Simulation summary

## Heusler FeCo2In, 3 GPa
DFT (r2SCAN) results
total magnetic moment per atom: 1.36 μB per atom

## TiSi2O6 (C222)
rigid-ion Morse (force field) results
atomic volume: 15.5 Å^3/atom